hydroxylated tetragonal SrTiO3(001), SrO-ended, with 3.3 OH that bridge two Sr and 3.3 lattice OH per nm², etch step *Sr + *OH + HI(g) → *Sr-I + H2O(g) (HI turning OH into H2O, with its I going to Sr), 1.21 nm² surface cell | r2SCAN+rVV10 (remark: the surface is metastable, as it has a lower form) | length of the new Sr-I bond in the product 3.43 Å